Calculated properties

transition state in the aqueous cleavage of the Ge-H bond of GeH(GeH3)2-H (a cluster model of germanium) by water (helped by H3PO4), 3 further explicit waters, etchant at 1 mol/L, direct path with no adduct; at this point: Ge-O forms, Ge-H breaks and 3 H transfers by B3LYP-D4/C-PCM → Ge(central)–H(leaving) bond length 1.806 Å, imag. freq. (abs. value) 742 1/cm, bond-forming Ge–O distance 2.344 Å, angle between the incoming and leaving groups at the reaction center 174 °
AlFI$_2$* -> AlI$_2$* + F* on γ-TiAl(110) with Al termination by r2SCAN+rVV10//rev-vdW-DF2 (remark: this method puts whole depositions too far uphill; the slab's lower magnetic state isn't used) → ΔE of reaction with adsorbates at infinite separation 0.40 eV
α-quartz SiO2(0001) with 9.7 geminal silanols per nm², recoil ejection of O from the surface, kick along the outward normal to the O atom, which has 2 O-Si bonds to the surface and lies 1.51 Å below the highest atom, 1.44 nm² cell at 0 K by r²SCAN → mean length of its O-Si bonds to the surface (before the kick) 1.62 Å, pre-recoil Bader charge Q$_B$ of the O that receives the kick -1.62 e, average Bader charge on the bonded Si neighbours prior to recoil 3.23 e
bare RuAl (110) substrate, C atom (bonded to 3 H and C; 4.0 Å above the adsorbate-free surface's top heavy atom) of intact adsorbed Si(OEt)4, at a coverage of 1.00/nm² by PBEsol ΔSCF on r2SCAN+rVV10 geometries (remark: its lab check passed, but had no case like this; at best metastable, as a reacted form is lower; the hole is probably overscreened in this small cell; a charge-transfer final state, so the main line may lie higher) → C 1s XPS peak position on a Fermi-referenced binding-energy scale calibrated with one measured line 284.99 eV
titanium trialuminide (TiAl$_3$) (No. 139), H bound to the Al vacancy, lowest-energy Al site by r2SCAN+rVV10 on rescaled r2SCAN geometries (remark: not checked against measurements) → log₁₀ c$_v$ for 50% H trapping at 100 °C (c$_v$ in vacancies per host atom) -8.8, log₁₀ c$_v$ for 50% H trapping at 400 °C (c$_v$ in vacancies per host atom) -5.5, log₁₀ c$_v$ for 50% H trapping at 800 °C (c$_v$ in vacancies per host atom) -3.9
TaClBr⁺ formation from gas-phase TaClBr$_2$ (e⁻ + TaClBr$_2$ → TaClBr⁺ + Br + 2e⁻) by PBE0-D3(BJ)//ωB97X-D3(BJ) (remark: not checked against measurements; a ground state's spin is unsure) → thermochemical onset at 0 K 11.74 eV
aqueous [VO(OH)(H2O)4]²⁺, octahedral, singlet by ωB97M-V/SMD//B3LYP-D4 with no outer waters → intrinsic atomic orbital partial charge on vanadium 1.52 e, average net charge per water ligand from IAO population analysis 0.23 e, hydroxide ligand IAO charge -0.14 e, IAO charge on the oxo ligand -0.28 e, IAO partial charge of the most positively charged hydrogen atom 0.460 e
amorphous In-Ga-Zn-O (In:Ga:Zn = 2:1:1), O atom (bonded to 1 In, 1 Ga and 1 Zn; 3.02 Å from the defect) at an O vacancy holding one H (charge +1; as H on metal; the missing O was bonded to 1 In, 1 Ga and 1 Zn; nearest metals Ga at 1.7 Å, Zn at 2.1 Å, In at 2.1 Å, In at 3.6 Å and In at 3.8 Å) by HSE06 on r2SCAN geometries (remark: such values missed their lab check; a learned potential made the glass) → ¹⁷O C_Q 6.15 MHz
TaF(ads) on TaSi$_2$(10$\bar{1}$2) with Si termination by rev-vdW-DF2 → net Bader charge of the adsorbate 0.60 e, change in work function due to adsorption of one adsorbate per 1.53 nm² 0.14 eV, highest-frequency harmonic mode of the adsorbate 625 1/cm
reaction Ni(cyclo[C(CHCH3)CHCHCHCH])* → Ni* + cyclo[C(CHCH3)CHCHCHCH]* on Al/Ni-terminated NiAl(110) precovered with 2.1 I per nm², simulation cell of 0.94 nm² in the surface plane by harmonic transition-state theory on optB88-vdW//rev-vdW-DF2 (remark: the same calculation in rev-vdW-DF2 missed its lab check on clean surfaces' barriers; only an estimate, as no saddle converged) → log10(k$_f$/s⁻¹) at 200 °C -5.7, log10(k$_f$/s⁻¹) at 300 °C -2.5, log10(k$_f$/s⁻¹) at 400 °C -0.3, log10 of the reverse rate constant in s⁻¹ at 300 °C, per site at unit coverages 4.0
tantalum (Ta) (No. 229), tensile loading in the [111] direction, uniaxial stress state by r²SCAN → true stress at 1% elongation 1.97 GPa, true stress at 2.5% elongation 4.98 GPa, true stress at 5% elongation 9.43 GPa, true stress at 7.5% elongation 12.1 GPa, true stress at 8.8% elongation 12.3 GPa
EI fragmentation pathway BeBr + e⁻ → Be⁺ + Br + 2e⁻ (gas phase) by CCSD(T)//ωB97X-D3(BJ) (remark: not checked against measurements) → thermochemical onset at 0 K 12.36 eV
CCNH$_2$ adsorbate on the Ni/Si-terminated NiSi(111) facet by RPBE//rev-vdW-DF2 (remark: the same calculation in rev-vdW-DF2 missed its lab check) → formation energy relative to CH$_4$(g), NH$_3$(g) and H$_2$(g) 3.83 eV
isolated Ir⁰–Tl⁰ atom pair, lowest electronic state found, relative to the separated-atom limit by scalar-relativistic MP2 (remark: not checked against measurements; lacks spin-orbit coupling, which matters here; less sure, as one determinant describes the pair poorly) → interaction energy at a separation of 1.8 Å 7.944 eV, interaction energy at a separation of 2.2 Å -0.934 eV
amorphous Ga2O3, Ga atom (bonded to 5 O at 1.86 to 1.99 Å), defect-free, quenched sample 1 by LAK on r2SCAN geometries (remark: such values missed their lab check; a learned potential made the glass; the sign means little, as η is near 1) → nuclear quadrupole coupling constant C_Q of ⁷¹Ga 21.7 MHz
Cu$_5$As$_2$ (No. 72), r²SCAN geometry, c < a < b setting by r2SCAN + SOC → G/A (ballistic) across (001) 0.524 ×10¹⁵ S/m², G/A (ballistic) across (100) 0.552 ×10¹⁵ S/m², G/A (ballistic) across (010) 0.539 ×10¹⁵ S/m², G/A (ballistic) across (110) 0.550 ×10¹⁵ S/m², G/A (ballistic) across (101) 0.543 ×10¹⁵ S/m², G/A (ballistic) across (011) 0.519 ×10¹⁵ S/m²